{"compound": "Ni2Si", "space_group": "Pnma, orthorhombic", "system": "sulfur trapped by the silicon vacancy, S uptake from H2S with H2 evolution, at a site bordered by 9 Ni, counting the cost of creating the vacancy by moving one Si to its elemental phase", "method": "r2SCAN+rVV10 on rescaled r2SCAN geometries", "remark": "not checked against measurements", "solution energy E_sol excluding zero-point energy [eV]": 1.93, "solution energy E_sol with r²SCAN ZPE [eV]": 1.84}
{"compound": "amorphous HfO2 with one added Ca atom", "system": "total charge +2, EF halfway between the band edges, sample mean over cells with the metal at each cell's lowest-energy site", "method": "DD-PBE0 on r2SCAN geometries", "remark": "not checked against measurements; a learned potential made the glass", "solution energy relative to an isolated Ca atom [eV]": -5.83}
{"compound": "amorphous TiSi2O6 network", "system": "one NH3 molecule, most stable location in one simulation box, center-to-nearest-atom distance in undisturbed glass: 2.42 Å, shortest contact: H···O 2.17 Å", "method": "r2SCAN+rVV10", "remark": "not checked against measurements; a learned potential made the glass; bonds of the glass change", "ΔE_sol (free gas → dissolved state, negative if exothermic) [eV]": -1.26, "E_sol(with ZPE) − E_sol(without ZPE) [eV]": 0.13}
{"compound": "NbN", "space_group": "P-6m2", "system": "interstitial Cd", "method": "r²SCAN", "remark": "not checked against measurements; a structure wasn't relaxed in its final electronic state; a lower, disordered structure isn't counted; it pushes an atom of Nb off its site", "dissolution energy of Cd, referenced to bulk Cd [eV]": 13.96}
{"compound": "amorphous Hf2Si2O5N2 network", "system": "one N2 molecule, most stable location in one simulation box, center-to-nearest-atom distance in undisturbed glass: 3.06 Å, shortest contact: N···Hf 2.63 Å", "method": "r2SCAN on r2SCAN+rVV10 geometries", "remark": "not checked against measurements; a learned potential made the glass", "ΔE_sol (free gas → dissolved state, negative if exothermic) [eV]": -0.25}
{"compound": "HfN", "space_group": "Fm-3m, cubic", "system": "C interstitial (C(i)), minimum-energy configuration, C_N plus kicked-out N, C coordination 6 Hf + 1 N, off-lattice host N, μ_C from CH4 (reactant) and H2 (product)", "method": "r²SCAN", "remark": "not checked against measurements", "solution energy E_sol excluding zero-point energy [eV]": 5.33, "zero-point-corrected energy of solution ΔE_sol [eV]": 4.79}
{"compound": "V2N", "space_group": "P-31m, trigonal", "system": "vanadium-site Pt (Pt(V)), chemical potentials bounded by the elemental phases or spontaneous vacancy formation, competing compounds not considered", "method": "RPBE on r2SCAN geometries", "remark": "not checked against measurements", "dissolution energy of Pt from bulk Pt (V-rich) [eV]": 2.98, "dissolution energy of Pt from bulk Pt (N-rich) [eV]": 1.71}
{"compound": "an extra Ga atom in amorphous SiOₓ with x = 1.75", "system": "charge 0, mean over cells' lowest sites", "method": "HSE06 on r2SCAN geometries", "remark": "not checked against measurements; the glass is a bond-switching model", "solution energy relative to an isolated Ga atom [eV]": -0.33}